Q: What does DFT-PBEsol give for monoclinic Ca₂La₂AlGa₃Si₄ (Cm, no. 8)?
A: The calculated VBM–CBM gap is 0.00 eV.

Q: What does DFT-HSE06 give for orthorhombic Hf₂RuN (Immm, no. 71)?
A: The lowest optical phonon frequency at Γ (imaginary shown as negative) is 39.93 cm⁻¹.

Q: What does rev-vdW-DF2 give for tetragonal MgB₂GeN₄ (I4̄2m, no. 121)?
A: The volume is 8.6 Å³/atom.

Task: estimate the DFT-PBEsol result for tetragonal BaMgIn₃ (I4̄m2, no. 119) (under biaxial strain of -1% in the (001) plane).
Answer: lowest optical phonon frequency at Γ (imaginary shown as negative) 49.97 cm⁻¹

Q: What does DFT-PBEsol give for tetragonal Co₈B₃C (P422, no. 89)?
A: The lowest optical phonon frequency at Γ (imaginary shown as negative) is -247.9 cm⁻¹.

Task: estimate the DFT-PBEsol result for orthorhombic Rh₅Al₃ (Cmmm, no. 65).
Answer: volume 13.4 Å³/atom

Task: estimate the DFT-HSE06 result for Heusler TiRu₂Sn (Fm3̄m, no. 225) (remark: without LO-TO splitting).
Answer: highest phonon wavenumber at q = 0 (without LO–TO splitting) 241 cm⁻¹

Q: What does r2SCAN+D3(BJ) give for orthorhombic CdZn₃Te₂S₂ (Amm2, no. 38)?
A: The hole eff. mass (directional harmonic avg.) is 0.326 m0 and the maximum zone-centre phonon frequency ω_max of the modelled cell is 284.3 cm⁻¹.

Task: estimate the DFT-HSE06 result for hexagonal InPd (P6₃/mmc, no. 194).
Answer: volume 20.3 Å³/atom

Task: estimate the DFT-r2SCAN result for rhombohedral BeZn₃S₃Se (R3m, no. 160).
Answer: formation energy from the elements -0.96 eV per atom

Q: What does DFT-r2SCAN give for Al8As5Sb3 (R3m)?
A: The a-axis lattice constant is 4.147 angstrom, the lattice parameter c is 81.43 angstrom, the mass density is 3.927 g/cm³ and the average distance from each atom to its closest neighbor is 2.503 angstrom.

Q: What does DFT-HSE06 give for MgCd4SSe4 (Imm2)?
A: The calculated VBM–CBM gap is 1.87 eV.

Task: estimate the SOGGA result for L12 TiCo₃ (Pm3̄m, no. 221).
Answer: magnetic moment per atom 0.60 Bohr magnetons per atom

Task: estimate the WC result for tetragonal Pt₄Ni₃PdSi₄ (I4̄2m, no. 121).
Answer: DOS near E_F (about ±0.4 eV) 0.182 states/eV per atom

Task: estimate the DFT (LDA) result for orthorhombic Rb₂PdO₂ (Cmc2₁, no. 36) (remark: doubtful: it includes the strain energy of another functional's geometry).
Answer: formation energy from the elements -1.26 eV per atom

Q: What does r2SCAN+SOC give for Hf2TaTi3N6 (R32)?
A: The volume is 10.4 Å³/atom.